First-principles data

Compound	System	Theory	Remark	Result
OH-terminated amorphous SiO2 (4.1 OH nm⁻²)	N atom (bonded to 2 C and Hf, and to Si of the surface) of intact adsorbed Hf(NEtMe)4, 0.69 nm⁻² coverage	PBEsol ΔSCF on r²SCAN+rVV10 geometries	its lab check passed, but had no case like this; one small patch, and a learned potential made the glass; the surface is metastable, as it has a lower form; at best metastable, as a reacted form is lower	binding energy Eb of the nitrogen 1s level with respect to the vacuum level of the surface without adsorbates (calibrated to one measured line) 404.58 eV
β-Si3N4(0001) with 6.0 NH2 and 6.0 NH per nm²	surface N atom (bonded to 2 H and Si, and to Hf of the adsorbate; donating an H bond to N; level with the adsorbate-free surface's top heavy atom; one of 3 alike) beside the adsorbed product of the step N-H* + HfCl4 → N-HfCl3* + HCl, coverage 0.67 per nm²	r²SCAN ΔSCF on r²SCAN+rVV10 geometries	its lab check passed, but had no case like this; the product may have lower forms	binding energy Eb of the nitrogen 1s level with respect to the vacuum level of the surface without adsorbates (calibrated to one measured line) 402.24 eV; nitrogen 1s core-electron binding energy shift (ΔCEBE) from the same level in the substrate 1.82 eV; N 1s CLS in the initial-state approximation, relative to the substrate peak 1.16 eV; final-state (screening) contribution to the N 1s binding energy shift from the substrate line 0.66 eV